Calculated properties

Formula	Symmetry	System	Theory	Wavenumber below which modes carry 50% of the heat in a polycrystal with 100 nm grains [cm^-1]	Wavenumber below which modes carry 90% of the heat in a polycrystal with 100 nm grains [cm^-1]
orthorhombic Ca3BiAs (calcium bismuth arsenide)	Pmmn, #59	absolute temperature 300 K	r²SCAN+rVV10	78	184
α-TiNBr	Pmmn	at 300 K	r²SCAN+rVV10	111	478
trigonal Eu2H3Cl	P-3m1, #164	absolute temperature 300 K	DFT (r2SCAN)	67	116
cubic Y-Au-Bi compound Y3Au3Bi4	I-43d, #220	absolute temperature 600 K	r²SCAN+rVV10	26	59